DFT results

Crystal; Symmetry; Case; Method; Remark; Result
TiW7; Im-3m; -; r²SCAN+SOC; -; DOS within ~0.4 eV of E_F 0.418 states/eV per atom
Ge2WZr2; P4/mbm, No. 127; Ta-for-Zr substitution, 1 in 12; mBEEF; -; DOS within ~0.4 eV of E_F 0.371 states/eV per atom
CGaNbTi; P-3m1, No. 164; neutral Ga vacancy, 32-atom cell; PBEsol; -; DOS within ~0.4 eV of E_F 0.439 states/eV per atom
LaAuGa2; R-3m; Si substituting for Ga, 1 in 16; PBEsol; -; DOS within ~0.4 eV of E_F 0.460 states/eV per atom
ScAl2Si; P4/mmm; Sn substituting for Al, 1 in 16; PBEsol; -; DOS within ~0.4 eV of E_F 0.402 states/eV per atom
Ni2Ti13; P-1, No. 2; Mo-for-Ti substitution (next to 3 Ni and 11 Ti), 7.69% Mo; AM05; -; DOS within ~0.4 eV of E_F 1.330 states/eV per atom
UB2C; R-3m; -; r²SCAN+SOC; -; "DOS within ~0.4 eV of E_F 0.573 states/eV per atom; highest spin moment of any atom 1.852 μ_B; magnitude of the largest atomic orbital magnetic moment 1.334 μ_B"
C2NNbTi2; I4mm, No. 107; -; BEEF-vdW; -; DOS within ~0.4 eV of E_F 0.347 states/eV per atom
Ag2Ga; P2/m; -; r2SCAN; -; DOS within ~0.4 eV of E_F 0.297 states/eV per atom
As3Ca2La4N2; I4/mmm, No. 139; -; LDA; -; DOS within ~0.4 eV of E_F 0.227 states/eV per atom
AgAu3Zn4; R-3m, No. 166; neutral Zn vacancy (14-fold site), 32-atom cell; r2SCAN; -; DOS within ~0.4 eV of E_F 0.236 states/eV per atom
La2Fe2GeSi; P4mm; Al substituting for Si, 1 in 4; HISS+SOC; doubtful: the cells may be in different spin or electronic states, so their differences needn't come from the stated change; DOS within ~0.4 eV of E_F 0.585 states/eV per atom
Ru9Zn7Sb8; Fm-3m; -; OFR2; -; DOS within ~0.4 eV of E_F 0.636 states/eV per atom
Ge4HfMo11; Immm, No. 71; close pair; HSE06; -; DOS within ~0.4 eV of E_F 0.398 states/eV per atom
Ba2CuO3; Immm, No. 71; F-for-O substitution (next to 2 Cu), 1 in 15; HSE06; -; DOS within ~0.4 eV of E_F 0.019 states/eV per atom
TiTaCo5Pt; Pmm2; -; PBEsol; -; DOS within ~0.4 eV of E_F 1.066 states/eV per atom
TiV5; C2/m, No. 12; Hf-for-Ti substitution, 1 in 4; optB88-vdW; -; DOS within ~0.4 eV of E_F 1.593 states/eV per atom
NbTe4Zr; C2/m, No. 12; neutral Te on the Nb site, 36-atom cell; SG4; -; DOS within ~0.4 eV of E_F 0.515 states/eV per atom
B4Ti3; Immm, No. 71; Br-for-B substitution (3-fold site), 25% Br; OFR2; -; DOS within ~0.4 eV of E_F 0.381 states/eV per atom
In2Rh3Ti; Cmmm, No. 65; -; r²SCAN+rVV10; -; DOS within ~0.4 eV of E_F 0.462 states/eV per atom
Ni5O8; R-3m, No. 166; -; r²SCAN+rVV10; -; "DOS within ~0.4 eV of E_F 0.326 states/eV per atom; DOS spin polarization near E_F 9.11 %; highest spin moment of any atom 1.702 μ_B"
Nb4TeS7; P3m1; -; rev-vdW-DF2; -; "DOS within ~0.4 eV of E_F 0.537 states/eV per atom; mixing enthalpy with respect to P-3m1 NbTe2 and P-3m1 NbS2 6.332 meV per atom"
Mg2Sc3Cu; P4/mmm; Li substituting for Mg, 1 in 8; PBEsol; -; DOS within ~0.4 eV of E_F 1.057 states/eV per atom
tantalum disilicide; P3_112, No. 151; Re-for-Si substitution, 1 in 18; HSE06; -; DOS within ~0.4 eV of E_F 0.283 states/eV per atom